compound & symmetry & method & Re(ε) at 633 nm & absorptive part ε_2 of the complex permittivity for 633 nm light \\
\hline
PdCuAu & Cmcm, #63 & DFT (r2SCAN) & -7.7 & 17 \\
V₂NiSi & P4/mmm, #123 & DFT (r2SCAN) & -3.0 & 23 \\
La₈InAl₂ & Immm, #71 & DFT (r2SCAN) & -10 & 24 \\
Y₂NiAuAl₆ & P4mm, #99 & DFT (r2SCAN) & -1.5 & 24 \\
InSn2Bi & I4/mmm & r2SCAN+rVV10 & -34 & 14 \\
Sc₂GaAlC & P4/mmm, #123 & DFT (r2SCAN) & 1.5 & 21 \\
HfMn₄In & F-43m, #216 & DFT (r2SCAN) & -1.6 & 25 \\
ThPdAl & P-62m & DFT (r2SCAN) & -2.0 & 25 \\
Ca2Au4InGe3 & P-4m2 & DFT (r2SCAN) & -4.0 & 11 \\
Sc₃RhAl₃Si₂ & P-62m, #189 & DFT (r2SCAN) & 10 & 22 \\
Y₂AgGa₂ & P4/mbm, #127 & DFT (r2SCAN) & -4.1 & 14 \\
YPdAl₄ & Cmcm, #63 & DFT (r2SCAN) & -2.3 & 26 \\
Ca₆MgAg & I4/mmm, #139 & DFT (r2SCAN) & -7.9 & 3.8 \\
Ba₃Zn₃In₈ & Immm, #71 & DFT (r2SCAN) & -10 & 27 \\
Cu₂Sn & P4/nmm, #129 & DFT (r2SCAN) & -12 & 10 \\
LaYNi₄Sn₂ & P-6m2, #187 & DFT (r2SCAN) & -2.0 & 14 \\
Sc₂CSe & R-3m, #166 & DFT (r2SCAN) & 13 & 11 \\
LaMgAgGe₂ & I-4m2, #119 & DFT (r2SCAN) & 7.2 & 17 \\
ScTiCu₄Al₂ & I4₁/amd, #141 & DFT (r2SCAN) & -0.60 & 14 \\
Tb₃Ag₃Ga₈ & Immm, #71 & DFT (r2SCAN) & 1.1 & 34 \\
Zr2InSb3 & P-4m2 & DFT (r2SCAN) & 12 & 14 \\
MgCu2-type BaPt₂ & - & DFT (r2SCAN) & 4.4 & 28 \\
Ba₂SrPd₄Sn₃ & P-4m2, #115 & DFT (r2SCAN) & -4.1 & 9.6 \\
Y₅Mg & P4/mmm, #123 & DFT (r2SCAN) & -1.2 & 15 \\
HoAu2 & I4/mmm & DFT (r2SCAN) & 2.5 & 24 \\
NdCuGe₂ & Cmcm, #63 & DFT (r2SCAN) & -3.8 & 23 \\
Co₂VGe & Fm-3m, #225 & DFT (r2SCAN) & 26 & 13 \\
Y3Ga9Al2 & Immm & DFT (r2SCAN) & -11 & 31 \\
Sr₅Pd₂Au & I4/mcm, #140 & DFT (r2SCAN) & -5.3 & 12 \\
Sr₂Pd₃Al₄Si & P-4m2, #115 & DFT (r2SCAN) & -11 & 19 \\
SrAu₄Sn₆ & I-42m, #121 & DFT (r2SCAN) & -13 & 27 \\
Sc₆GeP₂S₃ & C2/m, #12 & DFT (r2SCAN) & 5.3 & 9.8 \\